Simulation summary

According to one-shot HSE06 on r2SCAN+rVV10 orbitals and geometries, a slab model of the monoclinic ZrO₂ (100) surface (P21/c, free-standing, 6 cation layers) (O-to-N exchange at 3:2, 1× per face per 28 Å² cell) (remark: this method missed its lab check; the k-mesh can miss a band edge) has a bulk-referenced ionization potential (average of the two surfaces) of 6.66 eV.